DFT results

We ran PBEsol on HSE06 geometries on the vacancy-silicon pair (VP–SiGa) in zinc-blende gallium(III) phosphide (charge +1, spin 1/2, about Cs symmetry, nucleus: P with 1 Si at 2.29 Å and 3 Ga at 2.39 Å, 2.29 Å from the atom with the most spin) (remark: this charge is never the stable one) and found that its net spin on the atom (in its Voronoi cell) is 0.041 electrons. We ran r2SCAN+rVV10 on the etch step H2O2(g) → H2O (near the surface, with no covalent bond to it) + O (on the site's own Si and its neighbour Si), with the surface's Si-Si parted (the first reaction of H2O2 near the Si-Si back bond of (*Si)(*SiH)2SiF) on Si(110):H (1 H per top Si) (1.25 nm² surface cell) (remark: this method missed its lab check on barriers; a structure isn't fully relaxed; another bond may react more easily) and found that its activation barrier (from the adsorbed state) is 0.59 eV, its transition-state energy (relative to the separated reactants) is 0.28 eV, its reverse barrier is 5.41 eV and its overall barrier (largest rise from any state to a later one) is 0.59 eV. When HCHO* → HCO* + H* on acac-precovered Ir(111) (3.1 acac/nm²) (1.61 nm² cell, acac: acetylacetonate) is calculated with optB88-vdW//rev-vdW-DF2 (remark: the same calculation in rev-vdW-DF2 missed its lab check on clean surfaces' barriers; the layer rearranges into a lower form than its reference; the layer has a lower arrangement that the search missed; the layer rearranges into a higher form than its reference, and a lower one may exist; the search may have missed a lower arrangement of the layer; the saddle is mainly another motion than the bond's breaking), the reverse activation barrier from the separately adsorbed products is 0.53 eV. When the gas-phase metathesis of Si(CH₃)₄ with SiH₃N(CH₃)₂ yielding Si(CH₃)₃(N(CH₃)₂) and SiH₃CH₃ is calculated with transition-state theory with Eckart tunneling on ωB97M-V//ωB97X-D3(BJ) (remark: not checked against measurements), the log10 of the reaction probability per collision (100 °C, high-pressure limit) is -36.5, the log10 of the reaction probability per collision (200 °C, high-pressure limit) is -30.3, the log10 of the reaction probability per collision (300 °C, high-pressure limit) is -26.3 and the log10 of the reaction probability per collision (400 °C, high-pressure limit) is -23.4. We ran r²SCAN on an O atom (neighbours In at 2.05 Å (which has 4 O), In at 2.11 Å (6 O), In at 2.13 Å (4 O); 2.97 Å from the defect) at an O vacancy with one H 3.7 Å away (charge -1; as H on metal; the missing O was bonded to 2 In and 1 Ga; the metals nearest to the vacant site are In at 2.0 Å, In at 2.0 Å, In at 3.4 Å, In at 3.4 Å and In at 3.5 Å) in amorphous ternary oxide containing indium and gallium in a mole ratio of 3 to 1 (remark: not checked against measurements; a learned potential made the glass; metals trap two of the electrons, and in HSE06 such forms are almost never as stable as charge +1; without the cell's charged background, about 0.2 eV higher per unit of positive charge; with the core hole its sign may differ) and found that its initial-state O 1s binding-energy shift (relative to its element's mean in the defect-free film) is -0.55 eV and its initial-state O 1s binding-energy shift (relative to the same atom without the defect) is -0.71 eV. When diffusion of the interstitial B along the (114)[1-10] symmetric tilt grain boundary in C11b MoSi2 is calculated with PBEsol (remark: not checked against measurements), the segregation energy from the same defect in bulk MoSi2 (negative if bound) is -1.47 eV. We ran r2SCAN+rVV10 + spin-orbit coupling on N adatom on a freestanding 1T-phase HfSe₂ monolayer (remark: the same atoms are lower as another defect; such values missed their lab check) and found that its transition level above valence band (+1/0) is -0.10 eV, its transition level below conduction band (+1/0) is 0.88 eV and its transition level relative to the vacuum level (+1/0) is -5.81 eV. When a Ga atom (bonded to 4 O; 3.15 Å from the defect) at an O vacancy holding one H (charge -1; as H on metal; the missing O was bonded to 2 Ga and 1 Zn; nearest metals Ga at 1.7 Å, Zn at 2.0 Å, Ga at 2.5 Å, Zn at 3.0 Å and Ga at 3.1 Å) in amorphous ternary oxide containing gallium and zinc in a mole ratio of 2 to 1 is calculated with HSE06 on r2SCAN geometries (remark: such values missed their lab check; a learned potential made the glass; metals trap two of the electrons), the quadrupole coupling C_Q of ⁷¹Ga is -15.8 MHz. We ran LAK with a full core hole on r2SCAN geometries on an O atom (neighbours Ga at 1.99 Å (which has 5 O), Ga at 2.00 Å (5 O), In at 2.11 Å (5 O)) in amorphous In-Ga-Zn oxide (In:Ga:Zn = 1:4:1) (defect-free, quenched sample 8, 1 eV broadening, energy scale calibrated to ZnO's measured peak) (remark: such values missed their lab check; a learned potential made the glass) and found that its onset of the O K-edge absorption (where the cross-section reaches 0.25 Mb) is 531.72 eV, its centroid of the O K-edge absorption (over 528 to 548 eV) is 538.61 eV, its peak energy of the O K-edge absorption (1st of 4 peaks) is 533.1 eV, its peak energy of the O K-edge absorption (2nd of 4 peaks) is 534.4 eV, its peak energy of the O K-edge absorption (3rd of 4 peaks) is 538.4 eV and its peak energy of the O K-edge absorption (4th of 4 peaks) is 541.9 eV. When H₃PO₄ attack on a Si(OH)F₂-OSiH₃ cluster representing SiO₂ with Si–O bond rupture in aqueous medium (1 additional explicit water molecule(s), etchant 1 mol/L, associative pathway) is calculated with ωB97M-V/SMD//B3LYP-D4 (remark: this method missed its lab check; in ωB97M-V/SMD it lies below a neighboring minimum, so is no barrier from that side), the Gibbs energy of the first transition state relative to the separated reactants (Si-O forms, 25 °C) is 26.9 kJ/mol and the Gibbs energy of the second transition state relative to the separated reactants (H transfer, 25 °C) is 50.2 kJ/mol. When wurtzite Zn0.67Mg0.33O with Sc on 12.5% of the cation sites and compensating vacancies on 6.25% of the cation sites (stress-free, one quasi-random Zn23Mg16Sc6O48 cell) is calculated with PBEsol (remark: not checked against measurements), the lattice constant a is 3.329 Å and the lattice constant c is 5.005 Å. We ran rev-vdW-DF2//r2SCAN+rVV10 on HBr-covered GaN(10-10) (2.0 HBr/nm², initially bare) (0.99 nm² surface cell) and found that its shift of the vacuum level from the unmodified surface (against the potential deep in the slab) is 0.68 eV. We ran LDA on Er-substituted rutile TiO₂ (12-f.u. supercell, 2 Er_Ti, 1 oxygen vacancy) (lowest-energy configuration in the search, zero-stress geometry, symmetry P1, a ≤ b along the parent rutile axes) (remark: the same calculation in r2SCAN+rVV10 missed its lab check; the rutile cell can't hold a distortion that may lower it; functionals disagree on whether it's polar; the cell is polar, so this may be a frozen ferroelectric's response; undoped rutile TiO2 comes out much too soft) and found that its soft-mode frequency along a is 38 cm-1 and its soft-mode share of the ionic permittivity along a is 0.08. We ran harmonic transition-state theory on r2SCAN+rVV10//rev-vdW-DF2 on the reaction Ni(cyclo[C(CHCH3)CHCHCHCH])* → Ni* + cyclo[C(CHCH3)CHCHCHCH]* on Ni/Si-terminated NiSi(010) (axes b < a < c) (remark: the same calculation in rev-vdW-DF2 missed its lab check on barriers; the barrier may be far too high, as the path may not begin at the reactant's lowest pose; the path may not begin at the reactant's pose) and found that its log10 of the backward rate constant in s⁻¹ (300 °C, per site at unit coverages) is 0.5. When a shorted capacitor of wurtzite AlN (0001) between Ru(0001) electrodes (8 cation planes thick, hcp Ru strained to fit the film, abrupt single-domain model, with 1/3 N added for each outermost cation at its top interface) is calculated with r2SCAN+rVV10 (remark: not checked against measurements; such voltages were far off in lab checks, mostly with the wrong sign), the built-in voltage (top electron barrier minus bottom, at zero displacement field) is -0.41 V. When Co on Y's site in cubic Y2O3 [Ia-3] (charge -2, spin 1, on the Y site with 6 O at a mean 2.28 Å, about C1 symmetry, nucleus: Y with 6 O at 2.23 to 2.34 Å, 3.28 Å from the atom with the most spin) is calculated with HSE06 (remark: hardly checked against measurements for such a metal; the isotropic part lacks core polarization), the principal ⁸⁹Y hyperfine value (smallest in size) is 4.64 MHz, the principal ⁸⁹Y hyperfine value (middle in size) is 4.68 MHz and the principal ⁸⁹Y hyperfine value (largest in size) is 5.43 MHz.